Calculated properties

| Formula | Space group | System | Method | Remark | Result |
|---|---|---|---|---|---|
| 4H-silicon carbide | - | complex formed by a vanadium atom occupying a Si lattice site and an As atom occupying a Si lattice site, lowest-energy configuration for each charge state | HSE | the pair may not be bound; not checked against measurements | transition level above the valence band top at a hydrostatic volume change of -1.5% (+2/+1) 0.608 eV; transition level above the valence band top at a hydrostatic volume change of +1.5% (+2/+1) 0.538 eV; transition level above the valence band top at -2% biaxial strain in the (001) plane (+2/+1) 0.591 eV; transition level above the valence band top at +2% biaxial strain in the (001) plane (+2/+1) 0.393 eV; transition level above the valence band top at -1% strain under uniaxial stress along [100] in the most favourable orientation (+2/+1) 0.513 eV; transition level above the valence band top at +1% strain under uniaxial stress along [100] in the most favourable orientation (+2/+1) 0.508 eV |
| o-hafnia | Pca2<sub>1</sub> | H<sub>i</sub>–Ta<sub>Hf</sub> complex, lowest-energy configuration for each charge state | HSE | the pair may not be bound; not checked against measurements | transition level above the valence band top at a hydrostatic volume change of -1.5% (+2/0) 3.765 eV; transition level above the valence band top at a hydrostatic volume change of +1.5% (+2/0) 3.769 eV; transition level above the valence band top at -2% biaxial strain in the (001) plane (+2/0) 3.740 eV; transition level above the valence band top at +2% biaxial strain in the (001) plane (+2/0) 3.789 eV; transition level above the valence band top at -1% strain under uniaxial stress along [100] (+2/0) 3.726 eV; transition level above the valence band top at +1% strain under uniaxial stress along [100] (+2/0) 3.799 eV |
| wurtzite AlN | P63mc | S on N's site next to a vacancy of Al, in its lowest form at each charge | HSE | not checked against measurements | transition level above the valence band top at a hydrostatic volume change of -1.5% (-1/-2) 2.501 eV; transition level above the valence band top at a hydrostatic volume change of +1.5% (-1/-2) 2.471 eV; transition level above the valence band top at -2% biaxial strain in the (001) plane (-1/-2) 2.819 eV; transition level above the valence band top at +2% biaxial strain in the (001) plane (-1/-2) 2.175 eV; transition level above the valence band top at -1% strain under uniaxial stress along [100] in the most favourable orientation (-1/-2) 2.572 eV; transition level above the valence band top at +1% strain under uniaxial stress along [100] in the most favourable orientation (-1/-2) 2.426 eV |
| cubic yttria | Ia-3 | Ge<sub>Y</sub>–F<sub>O</sub> complex, lowest-energy configuration for each charge state | HSE | the supercell may bias an open shell's anisotropy; its two charges lie on unlike sites or axes; not checked against measurements | transition level above the valence band top at a hydrostatic volume change of -1.5% (0/-1) 4.765 eV; transition level above the valence band top at a hydrostatic volume change of +1.5% (0/-1) 4.694 eV; transition level above the valence band top at -2% biaxial strain in the (001) plane in the most favourable orientation (0/-1) 4.732 eV; transition level above the valence band top at +2% biaxial strain in the (001) plane in the most favourable orientation (0/-1) 4.591 eV; transition level above the valence band top at -1% strain under uniaxial stress along [110] in the most favourable orientation (0/-1) 4.706 eV; transition level above the valence band top at +1% strain under uniaxial stress along [110] in the most favourable orientation (0/-1) 4.702 eV |
| diamond cubic Si | Fd-3m | Zn on Si's site next to interstitial Fe, in its lowest form at each charge | HSE | - | transition level above the valence band top at a hydrostatic volume change of -1.5% (0/-1) 0.757 eV; transition level above the valence band top at a hydrostatic volume change of +1.5% (0/-1) 0.795 eV; transition level above the valence band top at -2% biaxial strain in the (001) plane in the most favourable orientation (0/-1) 0.651 eV; transition level above the valence band top at +2% biaxial strain in the (001) plane in the most favourable orientation (0/-1) 0.642 eV; transition level above the valence band top at -1% strain under uniaxial stress along [110] in the most favourable orientation (0/-1) 0.706 eV; transition level above the valence band top at +1% strain under uniaxial stress along [110] in the most favourable orientation (0/-1) 0.755 eV |
| wurtzite gallium nitride | P6<sub>3</sub>mc | F<sub>i</sub>–Be<sub>Ga</sub> complex, lowest-energy configuration for each charge state | HSE | not checked against measurements | transition level above the valence band top at a hydrostatic volume change of -1.5% (0/-1) 1.694 eV; transition level above the valence band top at a hydrostatic volume change of +1.5% (0/-1) 1.642 eV; transition level above the valence band top at -2% biaxial strain in the (001) plane (0/-1) 1.139 eV; transition level above the valence band top at -1% strain under uniaxial stress along [100] in the most favourable orientation (0/-1) 1.626 eV; transition level above the valence band top at +1% strain under uniaxial stress along [100] in the most favourable orientation (0/-1) 1.746 eV |
| zinc-blende gallium arsenide | - | Ag<sub>Ga</sub> defect, lowest-energy configuration for each charge state | HSE | - | transition level above the valence band top at a hydrostatic volume change of -1.5% (-1/-2) 0.561 eV; transition level above the valence band top at a hydrostatic volume change of +1.5% (-1/-2) 0.538 eV; transition level above the valence band top at -2% biaxial strain in the (001) plane in the most favourable orientation (-1/-2) 0.552 eV; transition level above the valence band top at +2% biaxial strain in the (001) plane in the most favourable orientation (-1/-2) 0.492 eV; transition level above the valence band top at -1% strain under uniaxial stress along [110] in the most favourable orientation (-1/-2) 0.545 eV; transition level above the valence band top at +1% strain under uniaxial stress along [110] in the most favourable orientation (-1/-2) 0.535 eV |
| monoclinic zirconium dioxide | P2<sub>1</sub>/c | v<sub>O</sub>–Sr<sub>Zr</sub> complex, lowest-energy configuration for each charge state | HSE | the supercell may bias an open shell's anisotropy; not checked against measurements | transition level above the valence band top at a hydrostatic volume change of -1.5% (0/-1) 4.328 eV; transition level above the valence band top at a hydrostatic volume change of +1.5% (0/-1) 4.339 eV; transition level above the valence band top at -2% biaxial strain in the (001) plane (0/-1) 4.464 eV; transition level above the valence band top at +2% biaxial strain in the (001) plane (0/-1) 4.276 eV; transition level above the valence band top at -1% strain under uniaxial stress along [100] (0/-1) 4.359 eV; transition level above the valence band top at +1% strain under uniaxial stress along [100] (0/-1) 4.298 eV |
| sapphire (aluminum oxide) | - | Os<sub>Al</sub> defect, lowest-energy configuration for each charge state | HSE | the supercell may bias an open shell's anisotropy; not checked against measurements | transition level above the valence band top at a hydrostatic volume change of -1.5% (+1/0) 3.517 eV; transition level above the valence band top at a hydrostatic volume change of +1.5% (+1/0) 3.504 eV; transition level above the valence band top at -2% biaxial strain in the (001) plane (+1/0) 3.459 eV; transition level above the valence band top at +2% biaxial strain in the (001) plane (+1/0) 3.332 eV; transition level above the valence band top at -1% strain under uniaxial stress along [100] in the most favourable orientation (+1/0) 3.518 eV; transition level above the valence band top at +1% strain under uniaxial stress along [100] in the most favourable orientation (+1/0) 3.487 eV |
| cubic boron arsenide | - | Si<sub>B</sub>–As<sub>B</sub> complex, lowest-energy configuration for each charge state | HSE | not checked against measurements | transition level above the valence band top at a hydrostatic volume change of -1.5% (0/-1) 1.571 eV; transition level above the valence band top at a hydrostatic volume change of +1.5% (0/-1) 1.570 eV; transition level above the valence band top at -2% biaxial strain in the (001) plane in the most favourable orientation (0/-1) 1.471 eV; transition level above the valence band top at +2% biaxial strain in the (001) plane in the most favourable orientation (0/-1) 1.369 eV; transition level above the valence band top at -1% strain under uniaxial stress along [110] in the most favourable orientation (0/-1) 1.537 eV; transition level above the valence band top at +1% strain under uniaxial stress along [110] in the most favourable orientation (0/-1) 1.537 eV |
| rock-salt magnesium oxide | - | Ti<sub>Mg</sub>–Ga<sub>Mg</sub> complex, lowest-energy configuration for each charge state | HSE | the supercell may bias an open shell's anisotropy; not checked against measurements | transition level above the valence band top at a hydrostatic volume change of -1.5% (+1/-1) 5.678 eV; transition level above the valence band top at a hydrostatic volume change of +1.5% (+1/-1) 5.472 eV; transition level above the valence band top at -2% biaxial strain in the (001) plane in the most favourable orientation (+1/-1) 5.713 eV; transition level above the valence band top at +2% biaxial strain in the (001) plane in the most favourable orientation (+1/-1) 5.356 eV; transition level above the valence band top at -1% strain under uniaxial stress along [110] in the most favourable orientation (+1/-1) 5.564 eV; transition level above the valence band top at +1% strain under uniaxial stress along [110] in the most favourable orientation (+1/-1) 5.479 eV |
| cubic zinc selenide | - | Fe<sub>Zn</sub> defect, lowest-energy configuration for each charge state | HSE | a doubtful electronic state; not checked against measurements | transition level above the valence band top at a hydrostatic volume change of -1.5% (+1/0) 0.298 eV; transition level above the valence band top at a hydrostatic volume change of +1.5% (+1/0) 0.319 eV; transition level above the valence band top at -2% biaxial strain in the (001) plane (+1/0) 0.225 eV; transition level above the valence band top at -1% strain under uniaxial stress along [110] (+1/0) 0.258 eV; transition level above the valence band top at +1% strain under uniaxial stress along [110] (+1/0) 0.290 eV |
| ordered Hf<sub>0.5</sub>Zr<sub>0.5</sub>O<sub>2</sub> | Pc | W<sub>Hf</sub>–Mg<sub>Hf</sub> complex, ordered alloy, lowest-energy configuration for each charge state | HSE | the supercell may bias an open shell's anisotropy; its two charges lie on unlike sites or axes; not checked against measurements | transition level above the valence band top at a hydrostatic volume change of -1.5% (0/-1) 3.460 eV; transition level above the valence band top at a hydrostatic volume change of +1.5% (0/-1) 3.458 eV; transition level above the valence band top at -2% biaxial strain in the (001) plane (0/-1) 3.461 eV; transition level above the valence band top at -1% strain under uniaxial stress along [100] (0/-1) 3.421 eV; transition level above the valence band top at +1% strain under uniaxial stress along [100] (0/-1) 3.486 eV |
| β-silicon nitride | - | P<sub>Si</sub>–Hf<sub>Si</sub> complex, lowest-energy configuration for each charge state | HSE | its two charges lie on unlike sites or axes; not checked against measurements | transition level above the valence band top at a hydrostatic volume change of -1.5% (+1/-1) 3.740 eV; transition level above the valence band top at a hydrostatic volume change of +1.5% (+1/-1) 3.647 eV; transition level above the valence band top at -2% biaxial strain in the (001) plane (+1/-1) 3.842 eV; transition level above the valence band top at +2% biaxial strain in the (001) plane (+1/-1) 3.509 eV; transition level above the valence band top at -1% strain under uniaxial stress along [100] in the most favourable orientation (+1/-1) 3.678 eV; transition level above the valence band top at +1% strain under uniaxial stress along [100] in the most favourable orientation (+1/-1) 3.592 eV |
| bixbyite In2O3 | Ia-3 | Mg on In's site next to a vacancy of In, in its lowest form at each charge | HSE | the pair may not be bound; the supercell may bias an open shell's anisotropy; its two charges lie on unlike sites or axes; not checked against measurements | transition level above the valence band top at a hydrostatic volume change of -1.5% (-1/-3) 2.628 eV; transition level above the valence band top at a hydrostatic volume change of +1.5% (-1/-3) 2.515 eV; transition level above the valence band top at -2% biaxial strain in the (001) plane in the most favourable orientation (-1/-3) 2.624 eV; transition level above the valence band top at -1% strain under uniaxial stress along [110] in the most favourable orientation (-1/-3) 2.601 eV; transition level above the valence band top at +1% strain under uniaxial stress along [110] in the most favourable orientation (-1/-3) 2.564 eV |
| wurtzite beryllium oxide | P6<sub>3</sub>mc | Li<sub>Be</sub>–F<sub>O</sub> complex, lowest-energy configuration for each charge state | HSE | not checked against measurements | transition level above the valence band top at a hydrostatic volume change of -1.5% (+1/0) 0.186 eV; transition level above the valence band top at a hydrostatic volume change of +1.5% (+1/0) 0.245 eV; transition level above the valence band top at -2% biaxial strain in the (001) plane (+1/0) 0.061 eV; transition level above the valence band top at +2% biaxial strain in the (001) plane (+1/0) 0.266 eV; transition level above the valence band top at -1% strain under uniaxial stress along [100] in the most favourable orientation (+1/0) 0.191 eV; transition level above the valence band top at +1% strain under uniaxial stress along [100] in the most favourable orientation (+1/0) 0.223 eV |
| sphalerite (zinc sulphide) | - | Cl<sub>S</sub>–Ag<sub>Zn</sub> complex, lowest-energy configuration for each charge state | HSE | not checked against measurements | transition level above the valence band top at a hydrostatic volume change of -1.5% (+1/0) 0.180 eV; transition level above the valence band top at a hydrostatic volume change of +1.5% (+1/0) 0.199 eV; transition level above the valence band top at -2% biaxial strain in the (001) plane in the most favourable orientation (+1/0) 0.170 eV; transition level above the valence band top at +2% biaxial strain in the (001) plane in the most favourable orientation (+1/0) 0.170 eV; transition level above the valence band top at -1% strain under uniaxial stress along [110] in the most favourable orientation (+1/0) 0.168 eV; transition level above the valence band top at +1% strain under uniaxial stress along [110] in the most favourable orientation (+1/0) 0.195 eV |
| low quartz (silica) | - | v<sub>Si</sub>–S<sub>O</sub> complex, lowest-energy configuration for each charge state | HSE | depends on the cell's size; not checked against measurements | transition level above the valence band top at a hydrostatic volume change of -1.5% (+2/0) 3.895 eV; transition level above the valence band top at a hydrostatic volume change of +1.5% (+2/0) 3.934 eV; transition level above the valence band top at -2% biaxial strain in the (001) plane (+2/0) 3.947 eV; transition level above the valence band top at -1% strain under uniaxial stress along [100] in the most favourable orientation (+2/0) 3.921 eV; transition level above the valence band top at +1% strain under uniaxial stress along [100] in the most favourable orientation (+2/0) 3.865 eV |